{"compound": "AlN(10-10), with one OH on each top Al and one H on each top N", "system": "0.93 nm² surface cell", "method": "HSE06//r2SCAN+rVV10", "valence-band maximum (VBM) of the upper half-slab on the absolute vacuum scale [eV]": -7.52, "LUMO energy of the top half of the slab with respect to the vacuum level [eV]": -1.68}
{"compound": "4H-SiC(0001) with 1 ML of OH atop Si, after OH-to-F exchange at 1.0 sites per nm²", "system": "0.98 nm² surface cell", "method": "HSE06//r2SCAN+rVV10", "remark": "on the hexagonally stacked one of this polytype's two terraces; r2SCAN+rVV10 missed its lab check on level shifts; the starting surface has a lower form", "valence-band maximum (VBM) of the upper half-slab on the absolute vacuum scale [eV]": -6.55, "LUMO energy of the top half of the slab with respect to the vacuum level [eV]": -3.03}
{"compound": "Si(110) terminated with 1 ML H (one per top Si atom) and loaded with 0.8 HCl/nm²", "system": "1.25 nm² surface cell", "method": "HSE06//r2SCAN+rVV10", "remark": "a rebuilt layer, which a real surface needn't reach; r2SCAN+rVV10 missed its lab check on level shifts", "valence-band maximum (VBM) of the upper half-slab on the absolute vacuum scale [eV]": -5.29, "LUMO energy of the top half of the slab with respect to the vacuum level [eV]": -3.61}
{"compound": "bare InP(110) following fluorine adsorption, 10.9 × 10¹⁴ cm⁻² F added", "system": "1.47 nm² surface cell", "method": "r2SCAN+rVV10", "remark": "a rebuilt layer, which a real surface needn't reach; this method missed its lab check on level shifts", "valence-band maximum (VBM) of the upper half-slab on the absolute vacuum scale [eV]": -6.66, "LUMO energy of the top half of the slab with respect to the vacuum level [eV]": -4.78}
{"compound": "amorphous HfO2 with 6.7 OH per nm², after replacing 0.8 OH per nm² by Br", "system": "1.20 nm² cell", "method": "HSE06//r2SCAN+rVV10", "remark": "one patch of a glass that a learned potential made", "valence-band maximum (VBM) of the upper half-slab on the absolute vacuum scale [eV]": -7.51, "LUMO energy of the top half of the slab with respect to the vacuum level [eV]": -1.71}
{"compound": "a rearranged form of amorphous SiO2 with F, after replacing 1.4 O per nm² by 2 F each", "system": "1.45 nm² cell", "method": "HSE06//r2SCAN+rVV10", "remark": "one patch of a glass that a learned potential made", "valence-band maximum (VBM) of the upper half-slab on the absolute vacuum scale [eV]": -10.26, "LUMO energy of the top half of the slab with respect to the vacuum level [eV]": -1.94}
{"compound": "restructured bare (0001)-oriented beta-Si3N4 surface after exchanging 1.3 × 10¹⁴ N atoms/cm² for 3 Cl apiece", "system": "1.50 nm² surface cell", "method": "r2SCAN+rVV10", "remark": "a rebuilt layer, which a real surface needn't reach", "valence-band maximum (VBM) of the upper half-slab on the absolute vacuum scale [eV]": -6.82, "LUMO energy of the top half of the slab with respect to the vacuum level [eV]": -3.45}
{"compound": "initially clean GaN(10-10) with 4.1 adsorbed HF molecules per nm²", "system": "0.99 nm² surface cell", "method": "r2SCAN+rVV10", "valence-band maximum (VBM) of the upper half-slab on the absolute vacuum scale [eV]": -7.55, "LUMO energy of the top half of the slab with respect to the vacuum level [eV]": -4.28}
{"compound": "Br-substituted rutile TiO2(110) (initially bare, 0.9 O/nm² replaced, 2 Br per O)", "system": "1.15 nm² surface cell", "method": "HSE06//r2SCAN+rVV10", "remark": "a rebuilt layer, which a real surface needn't reach; sensitive to the slab's thickness", "valence-band maximum (VBM) of the upper half-slab on the absolute vacuum scale [eV]": -8.35, "LUMO energy of the top half of the slab with respect to the vacuum level [eV]": -5.19}
{"compound": "rearranged OH-terminated amorphous InGaZnO4 with 6.9 OH/nm² replaced by F", "system": "1.16 nm² surface cell", "method": "r2SCAN+rVV10", "remark": "one patch of a glass that a learned potential made", "valence-band maximum (VBM) of the upper half-slab on the absolute vacuum scale [eV]": -8.28, "LUMO energy of the top half of the slab with respect to the vacuum level [eV]": -5.96}
{"compound": "fluorine-modified α-Al2O3(0001) (10.2 O/nm² of the bare surface replaced, each by 2 F)", "system": "1.37 nm² surface cell", "method": "HSE06//r2SCAN+rVV10", "remark": "a rebuilt layer, which a real surface needn't reach", "valence-band maximum (VBM) of the upper half-slab on the absolute vacuum scale [eV]": -10.15}
{"compound": "initially clean bixbyite Y2O3(111) with 4.6 O atoms per nm² each replaced by 2 Cl", "system": "1.94 nm² surface cell", "method": "HSE06//r2SCAN+rVV10", "remark": "a rebuilt layer, which a real surface needn't reach", "valence-band maximum (VBM) of the upper half-slab on the absolute vacuum scale [eV]": -8.29, "LUMO energy of the top half of the slab with respect to the vacuum level [eV]": -2.77}